Simulation summary

compound; symmetry; case; method; remark; result
baddeleyite (ZrO2); -; Ni on the Zr site (Ni_Zr), charge-state-specific ground-state geometry; HSE06; not checked against measurements; "relaxation volume in charge state -1 with the Fermi level at the valence band maximum -2.7 Å³; Ω_rel for q = -1 with E_F at the conduction-band minimum -2.2 Å³"
amorphous HfO2 surface with an OH density of 6.7 nm⁻²; -; "reaction [C2H3O2]* + Ru(tmm)(CO)3 → [C2H3O2]Ru(tmm)(CO)2* + CO (Ru(tmm)(CO)3 = tricarbonyl(trimethylenemethane)ruthenium) at a full inhibitor layer of acetic acid (bound by AcOH + OH* → C2H3O2* + H2O; 6.7 per nm²), less one molecule per cell,, A = 1.19 nm² per cell"; optB88-vdW//r2SCAN+rVV10; "not checked against measurements; an unconfirmed saddle; one patch of a glass that a learned potential made"; "apparent barrier (transition state vs. separated reactants) 1.01 eV; activation energy E_a referenced to the adsorbed state 1.71 eV"
Cu; Fm-3m; Hf on Cu's site at the top of the slip by 1/2[1-10] on (110); r²SCAN; "not checked against measurements; the reference site may not be converged"; "segregation energy at the site closest to the fault plane (negative = bound) -0.244 eV; segregation energy at the lowest-energy site near the fault (negative = bound) -0.255 eV"
the Σ13 (320)[001] symmetric tilt grain boundary in CsCl-type RuAl; -; -; LDA + Landauer transport; "the same calculation in r2SCAN missed its lab check on pure metals' clean boundaries; may depend on the cell's size; its magnetic state is unsure"; "area-normalized resistance 1.02 fΩ m²; ⟨R⟩, average electron reflection probability 58.1 %; areal Landauer conductance 0.5692 ×10¹⁵ S/m²"